ThPS (P4/nmm), (001) surface
functional: r2SCAN+rVV10
E_surf: 0.68 J m⁻²

monoclinic cerium magnesium zirconium nitride (Ce2MgZr5N10) (Cm), (102) surface plane
functional: DFT (r2SCAN)
remark: may be polar
E_surf: 1.72 J m⁻²

orthorhombic Co2CuHfInSn2Ta2 (Amm2), (010) surface plane
functional: DFT (r2SCAN)
E_surf: 1.32 J m⁻²

SrMgSbI (P3m1), (0001) surface
functional: DFT (r2SCAN)
remark: may be polar
E_surf: 0.32 J m⁻²

hexagonal C3NbSnYZr2 (P6_3mc), (10-11) surface plane
functional: DFT (r2SCAN)
E_surf: 1.79 J m⁻²

Ba2Pa2O7 (Fd-3m), (311) surface
functional: r2SCAN+rVV10
remark: may be polar
E_surf: 1.63 J m⁻²

rhombohedral NiGaSn intermetallic (R-3m), (01-18) surface plane, ISPIN = 1
functional: DFT (PBEsol)
E_surf: 0.98 J m⁻²

rhombohedral bismuth selenide (Bi10Se3) (R-3m), (0001) surface plane
functional: r2SCAN+rVV10
E_surf: 0.22 J m⁻²